Computed values

Compound & System & Theory & Remark & Electron work function [eV] \\
\hline
YFe$_{4}$Ge$_{2}$ & (100)-cut slab, thickness ≈ 7 Å & AM05 & - & 4.34 \\
ordered WS$_{1.5}$Te$_{0.5}$ & substitutional tantalum on the tungsten site (Ta$_{W}$) (next to 5 S and 1 Te) in a sheet, 1/12 substitution & HSE & doubtful: the k-mesh, or the interpolation on it, may be too coarse & 5.80 \\